Computed values

formula & symmetry & functional & theoretical E$_{gap}$ [eV] \\
\hline
C$_{14}$H$_{10}$FNOS & P$\bar{1}$ & HSE & 3.30 \\